First-principles data

When Si: the Si(001) surface with 1 C, 1 O and 2 H added, structure ec5e0c is calculated with PBEsol, the energy from the start is -3.98 eV.

When Ni31Ge5Si7 (space group P321) is calculated with PBEsol, the net magnetic moment is 0.0 μB per atom.